{"formula": "AlCoMnRh", "sg": "No. 111", "xc": "PBEsol", "B_0 [GPa]": 209}
{"formula": "B11 AgTi", "xc": "PBEsol", "B_0 [GPa]": 122}
{"formula": "Ti2Rh2MgZn", "sg": "C2/m", "xc": "MACE-MPA-0 (machine-learned potential)", "B_0 [GPa]": 135}
{"formula": "COTe", "sg": "No. 160", "xc": "HSE06+D3", "B_0 [GPa]": 4}